formula & space group & functional & result \\
\hline
Na$_2$S$_2$O$_7$ & P-1 & DFT-r2SCAN & shear modulus G 18 GPa; elastic modulus 45 GPa \\
Pa$_2$BaP$_4$ & I-42d & DFT-PBEsol & mean atomic volume 22.0 Å^3/atom \\
MoSeS & P3m1 & DFT-r2SCAN & electronic dielectric permittivity ε$_{el}$ (r2SCAN meta-GGA) 12.53 \\
V$_3$AlO$_6$ & R-3 & DFT-r2SCAN & maximum local magnetic moment 1.51 Bohr magnetons; J$_s$ 0.00 T; magnetic energy difference ΔE = E$_{other}$ − E$_{FM}$ (lowest-energy other order) -26 meV per magnetic atom \\
TiFeY$_2$O$_6$ & P2$_1$/c & DFT-r2SCAN & ρ$_{calc}$ 5.50 g/cc; decomposition energy ΔE$_d$ (compound minus competing phases) 37 meV per atom; E$_{coh}$ 6.71 eV atom⁻¹ \\
Sc$_2$SeSCl$_2$(010) slab & P2/c & r²SCAN+D4 & ionization energy 6.68 eV \\
Cu$_5$O$_5$N(001) slab & P-1 & r²SCAN+U+rVV10 & ionization energy 4.94 eV \\
CuGeSbTe & R3m & r²SCAN+rVV10 & bulk modulus K 59 GPa \\